Calculated properties

Task: estimate the BEEF-vdW result for Bi₃Sb₂Te₂ in C2/m.
Answer: average DOS within approximately ±0.2 eV of the Fermi level 0.308 states/eV per atom